{"compound": "Cd₂SeS", "space_group": "No. 160", "system": "temperature: 300", "method": "Boltzmann equation in the hybrid HSE06", "orientation-averaged phonon thermal conductivity at 300 K calculated with the HSE06 hybrid functional [W/(m K)]": 10.5, "lowest directional lattice thermal conductivity at 300 K from the Boltzmann transport equation with HSE06 [W/(m K)]": 10.51, "κ_L,max/κ_L,min at 300 K (HSE06, BTE)": 1.01, "mean ratio of phonon linewidth to phonon frequency at 300 K from the Boltzmann equation with HSE06 force constants [%]": 2.05, "coherence fraction κ_C/κ_L at 300 K (HSE06, BTE) [%]": 0.71}
{"compound": "RbCuTeSe3", "space_group": "P212121", "system": "temperature: 300", "method": "Boltzmann equation in the hybrid HSE06", "orientation-averaged phonon thermal conductivity at 300 K calculated with the HSE06 hybrid functional [W/(m K)]": 0.35, "lowest directional lattice thermal conductivity at 300 K from the Boltzmann transport equation with HSE06 [W/(m K)]": 0.16, "κ_L,max/κ_L,min at 300 K (HSE06, BTE)": 3.76, "mean ratio of phonon linewidth to phonon frequency at 300 K from the Boltzmann equation with HSE06 force constants [%]": 7.20, "coherence fraction κ_C/κ_L at 300 K (HSE06, BTE) [%]": 33.12}
{"compound": "hexagonal ZnS", "system": "temperature: 300", "experiment": "ZnS (F-43m): thermal conductivity 27 W/(m K) (m-ZnS grade)", "method": "Boltzmann equation in the hybrid HSE06", "orientation-averaged phonon thermal conductivity at 300 K calculated with the HSE06 hybrid functional [W/(m K)]": 35.8, "lowest directional lattice thermal conductivity at 300 K from the Boltzmann transport equation with HSE06 [W/(m K)]": 35.35, "κ_L,max/κ_L,min at 300 K (HSE06, BTE)": 1.04, "mean ratio of phonon linewidth to phonon frequency at 300 K from the Boltzmann equation with HSE06 force constants [%]": 1.92, "coherence fraction κ_C/κ_L at 300 K (HSE06, BTE) [%]": 0.20}
{"compound": "LaAlTeO₆", "space_group": "No. 149", "system": "temperature: 300", "method": "Boltzmann equation in the hybrid HSE06", "orientation-averaged phonon thermal conductivity at 300 K calculated with the HSE06 hybrid functional [W/(m K)]": 8.5, "lowest directional lattice thermal conductivity at 300 K from the Boltzmann transport equation with HSE06 [W/(m K)]": 7.39, "κ_L,max/κ_L,min at 300 K (HSE06, BTE)": 1.22, "mean ratio of phonon linewidth to phonon frequency at 300 K from the Boltzmann equation with HSE06 force constants [%]": 1.10, "coherence fraction κ_C/κ_L at 300 K (HSE06, BTE) [%]": 2.00}
{"compound": "Th(CN₂)₂", "space_group": "No. 70", "system": "temperature: 300", "method": "Boltzmann equation in the hybrid HSE06", "orientation-averaged phonon thermal conductivity at 300 K calculated with the HSE06 hybrid functional [W/(m K)]": 7.82, "lowest directional lattice thermal conductivity at 300 K from the Boltzmann transport equation with HSE06 [W/(m K)]": 6.38, "κ_L,max/κ_L,min at 300 K (HSE06, BTE)": 1.35, "mean fractional phonon linewidth ⟨Γ/ω⟩ at T = 300 K from HSE06 [%]": 1.8, "coherence fraction κ_C/κ_L at 300 K (HSE06, BTE) [%]": 6.77}
{"compound": "CsCuO", "space_group": "I4/mmm", "system": "temperature: 300", "method": "Boltzmann equation in the hybrid HSE06", "orientation-averaged phonon thermal conductivity at 300 K calculated with the HSE06 hybrid functional [W/(m K)]": 0.84, "lowest directional lattice thermal conductivity at 300 K from the Boltzmann transport equation with HSE06 [W/(m K)]": 0.83, "κ_L,max/κ_L,min at 300 K (HSE06, BTE)": 1.06, "mean ratio of phonon linewidth to phonon frequency at 300 K from the Boltzmann equation with HSE06 force constants [%]": 4.60, "coherence fraction κ_C/κ_L at 300 K (HSE06, BTE) [%]": 17.56}
{"compound": "CuBe₂BS₄", "space_group": "No. 111", "system": "temperature: 300", "method": "Boltzmann equation in the hybrid HSE06", "orientation-averaged phonon thermal conductivity at 300 K calculated with the HSE06 hybrid functional [W/(m K)]": 20.9, "lowest directional lattice thermal conductivity at 300 K from the Boltzmann transport equation with HSE06 [W/(m K)]": 20.73, "κ_L,max/κ_L,min at 300 K (HSE06, BTE)": 1.02, "mean ratio of phonon linewidth to phonon frequency at 300 K from the Boltzmann equation with HSE06 force constants [%]": 0.71, "coherence fraction κ_C/κ_L at 300 K (HSE06, BTE) [%]": 0.76}
{"compound": "CaNiCo₂O₆", "space_group": "No. 8", "system": "temperature: 300", "method": "Boltzmann equation in the hybrid HSE06", "orientation-averaged phonon thermal conductivity at 300 K calculated with the HSE06 hybrid functional [W/(m K)]": 39.7, "lowest directional lattice thermal conductivity at 300 K from the Boltzmann transport equation with HSE06 [W/(m K)]": 11.04, "κ_L,max/κ_L,min at 300 K (HSE06, BTE)": 5.10, "mean ratio of phonon linewidth to phonon frequency at 300 K from the Boltzmann equation with HSE06 force constants [%]": 0.40, "coherence fraction κ_C/κ_L at 300 K (HSE06, BTE) [%]": 1.00}